{"formula": "GdPdSb", "case": "(10-10) slab, ca. 8 Å thick, outermost palladium exchanged for nickel", "xc": "DFT (PBEsol)", "mean distance to the nearest neighbour [Å]": 2.641, "height between the outermost atoms [Å]": 6.642, "distance from a replaced site to the nearest atom of the rest of the film [Å]": 2.472}
{"formula": "CoRh4PtNi2", "sg": "Cm", "xc": "r2SCAN meta-GGA", "density [g/cm³]": 12.44, "mean distance to the nearest neighbour [Å]": 2.579, "lattice constant a [Å]": 17.24, "lattice constant b [Å]": 2.656, "lattice constant c [Å]": 4.586, "β of the conventional cell [°]": 95.15}
{"formula": "TaBSe", "sg": "R-3m", "case": "neutral Ta interstitial, 24-atom cell", "xc": "r2SCAN+D3(BJ)", "density of states within about 0.4 eV of the Fermi level [states/eV per atom]": 0.399}
{"formula": "Y2IrNi", "sg": "Fm-3m", "xc": "DFT (PBEsol)", "computed band gap [eV]": 0.00}
{"formula": "rutile SnO2", "sg": "P42/mnm", "case": "(101) surface, 10.7 Å film", "xc": "DFT-LDA", "electron affinity [eV]": 6.77, "experiment": "SnO2 (P42/mnm): electron affinity = 4.8 eV"}
{"formula": "LaRh2Pt3", "sg": "Cmmm", "xc": "HSE12s", "density of states within about 0.4 eV of the Fermi level [states/eV per atom]": 0.526}
{"formula": "Te2As2Se", "sg": "R-3m", "xc": "mTASK", "electron effective mass [m_e]": 0.11}
{"formula": "MgPt5Pd2", "sg": "I4/mmm", "xc": "HSE12", "computed band gap [eV]": 0.00}
{"formula": "BaCaSb", "sg": "P4/nmm", "case": "(001) slab, thickness t = 17.6 Å", "xc": "r2SCAN meta-GGA", "surface energy [J/m2]": 0.28}
{"formula": "BaScCuTe3", "sg": "Cmcm", "case": "Na substituting for Ba, 1 in 6", "xc": "MACE-MPA-0 (machine-learned potential)", "substitution energy [eV]": 1.75}
{"formula": "Mn2Ge", "sg": "P63/mmc", "case": "Zn substituting for Ge, 1 in 12", "xc": "r2SCAN meta-GGA", "density of states within about 0.4 eV of the Fermi level [states/eV per atom]": 0.609, "spin polarisation near the Fermi level [%]": -28.75, "net spin moment of the cell [μB]": 77.94, "largest spin moment on one atom [μB]": 3.479}
{"formula": "VPd", "sg": "Pnma", "case": "(110) surface, 7.9 Å film", "xc": "HISS", "computed band gap [eV]": 0.00}
{"formula": "Cd2Si2As3P", "sg": "C2", "xc": "PET-OMAD-S (machine-learned potential)", "shear modulus (Hill average) [GPa]": 32.90, "Young's modulus (Hill average) [GPa]": 85.14, "highest zone-centre vibration of the computed cell [cm⁻¹]": 448.2, "energy of mixing from CdSiP2 and CdSiAs2 in the I-42d structure [meV/atom]": 1.725, "Poisson's ratio (Hill average)": 0.294, "longitudinal speed of sound in a polycrystal [km/s]": 4.823}
{"formula": "RbMnVCl6", "sg": "P312", "case": "(11-20) slab, thickness t = 12.6 Å", "xc": "DFT-LDA", "magnetic moment [μB/atom]": 0.78}
{"formula": "TaIrGe", "sg": "F-43m", "case": "Ru substituting for Ir, 1 in 8", "xc": "PET-OMat-S (machine-learned potential)", "substitution energy [eV]": 1.01}
{"formula": "YPd5Si", "sg": "P4/mmm", "case": "neutral Pd vacancy (V_Pd) (11-fold site), periodic cell with 28 atoms", "xc": "r2SCAN meta-GGA", "density of states within about 0.4 eV of the Fermi level [states/eV per atom]": 0.182}